{"compound": "AgHf2IrTe4", "space_group": "Fd-3m", "method": "r2SCAN meta-GGA", "density ρ [g/cm3]": 8.11, "signed distance to the hull of all other phases (positive above) [meV/atom]": 287, "energy of cohesion [eV per atom]": 4.48, "density of states at the Fermi level [per eV per atom]": 0.25}
{"compound": "TlCaI3", "space_group": "Pm-3m, No. 221", "method": "DD-RSH-CAM with spin-orbit coupling", "calculated DD-RSH-CAM E_g(min. direct) − E_g(fundamental) [eV]": 0.40}